First-principles data

According to SevenNet-l3i5+D3(BJ) (machine-learned potential), scandium arsenate (P2/c) has a Voigt–Reuss–Hill shear modulus of 81.15 GPa, an aggregate Young's modulus Y (VRH) of 212.2 GPa, a ν_VRH of 0.307, a longitudinal sound velocity vl (polycrystalline) of 7.739 km s⁻¹, a polycrystalline transverse sound velocity of 4.083 km s⁻¹ and a θD from elastic constants of 621.5 K.